Compound, Symmetry, System, Method, Remark, Principal ³¹P hyperfine value (smallest in size) [MHz], Principal ³¹P hyperfine value (middle in size) [MHz], Principal ³¹P hyperfine value (largest in size) [MHz]
4H-SiC, P63mc, "P on Si's site next to a vacancy of Si, 4H polytype, charge -2, spin 1/2, on the hexagonal site of Si and the quasi-cubic site of Si, about C1 symmetry, nucleus: P with 4 C at 1.70 to 1.85 Å, part of the defect, 3.73 Å from the atom with the most spin", HSE06 hybrid DFT, the isotropic part lacks core polarization, -3.04, -4.35, -4.82